Simulation summary

PBEsol gives the (110) surface of Ag2PdO2 (C2/m) (11.3 Å film) an E_vac − E_CBM of 5.58 eV.

rMS-RPBEl gives ZrRuAu2 (P4/mmm) (remark: doubtful) a density of electronic states g(E) within roughly 0.4 eV on either side of the Fermi level of 0.227 states/eV per atom.

PBEsol predicts that orthorhombic MgPd5AlGa (Fmm2, orthorhombic) has a V/N of 14.5 A^3/atom.

Experiment gives undoped MgTi2O5 (Cmcm) a band gap of 3.6 eV (298 K). PBEsol predicts that Cu substituting for Ti in karrooite (MgTi2O5) (8.33% Cu-doped) has a calculated width of the largest electronic gap close to EF of 1.892 eV and a calculated energy of the lowest unoccupied state relative to the highest occupied state of 0.406 eV.

r²SCAN gives Al substituting for In in hexagonal Y6FeIn2 (P-62m, hexagonal) (1 of 6 replaced) a substitutional energy of 0.60 eV.

PBEsol+DMFT gives monoclinic BaFeNiP2 (C2, monoclinic) a long-time d-shell moment in the paramagnet (maximum over sites) of 0.901 Bohr magnetons and a largest instantaneous d-electron local moment of 1.932 Bohr magnetons.

PBEsol predicts that Sc4PN3 (Pm-3m) has a formation energy of -1.60 eV per atom.

PBEsol gives a neutral In vacancy (site 1 of 2) in trigonal In2GaAl3Sb6 (P3m1, trigonal) (calculated in a cell of 36 atoms) (remark: doubtful: the moment doesn't fit the electron count, so bands are partly filled on this k-mesh) a cell spin magnetic moment of 0.664 Bohr magnetons and a largest local magnetic moment (spin contribution) of 0.061 Bohr magnetons.

r²SCAN gives a (001)-oriented tetragonal CaNi4Ge6 surface (I-42m, tetragonal) (4.4 Å thick layer) (remark: doubtful) a density of electronic states g(E) within roughly 0.2 eV on either side of the Fermi level of 0.550 states/eV per atom.

r²SCAN gives triclinic Zr3Ti5PN7 (P1, triclinic) (pair in the close arrangement) (remark: doubtful: the reference from which the result counts may be unsound) a pair binding energy (negative = bound) of -0.569 eV.

BEEF-vdW gives the (11-20) surface of Zr2TiN (P63/mmc) (7.9 Å film) a density of electronic states g(E) within roughly 0.2 eV on either side of the Fermi level of 1.032 states/eV per atom.

r²SCAN predicts that a (110)-cut slab of ordered Ta0.5Nb0.5W0.5Mo0.5 (roughly 9 Å in thickness, outermost Mo sites occupied by Co) has a density of electronic states g(E) within roughly 0.2 eV on either side of the Fermi level of 0.903 states/eV per atom.